compound  symmetry  system  functional  specific surface energy [J/m2]
Sr(NO3)2 (strontium dinitrate)  Pa-3  (100)-oriented surface  DFT-r2SCAN  0.3
La4InAlTiTa4O20  P-1  (001)-oriented surface  DFT-r2SCAN  0.0